Computed values

Sr3Tl (P4/mmm, tetragonal); DFT-r2SCAN; formation energy -0.27 eV per atom
NiPd3InSb (P3m1, trigonal); DFT-HSE06 (remark: doubtful: it includes the strain energy of another functional's geometry); formation energy -0.49 eV per atom
Ag2As2SeS (Pc, monoclinic); rev-vdW-DF2; formation energy 0.00 eV per atom
Na4CaBi2 (R-3m, rhombohedral); PET-MAD-S 1.6 (machine-learned potential); formation energy -0.62 eV per atom